Simulation summary

Task: estimate the PBE0-D3(BJ)//ωB97X-D3(BJ) result for the gas-phase dissociative ionization e⁻ + Ta(NtBu)(NEtMe)2 → Ta(NtBu)(NEtMe) + NEtMe⁺ (rearranged) + 2 e⁻ (remark: not checked against measurements).
Answer: E_th (thermochemical, 0 K) 9.19 eV

Q: What does PBE0-D3(BJ)//ωB97X-D3(BJ) give for the gas-phase ion-pair formation e⁻ + AlMe(OiPr) → AlMe⁺ + OiPr⁻ + e⁻ (remark: not checked against measurements)?
A: The E_th (thermochemical, 0 K) is 9.41 eV.